Calculated properties

Formula & Method & Remark & Highest occupied level relative to the bulk valence band maximum [eV] & Lowest empty level relative to the bulk conduction band minimum [eV] \\
\hline
Σ33 (714)[11-2] symmetric tilt grain boundary in diamond-cubic Si & DFT (PBEsol) & from thin grains and few k-points, so it can be tenths of an eV off; may depend on the cell's size & -0.04 & 0.17 \\
Σ = 17 [001](530) symmetrical tilt boundary in NaCl-type MgO & DFT (r2SCAN) & from thin grains and few k-points, so it can be tenths of an eV off; a lower structure may exist & 0.02 & -1.70 \\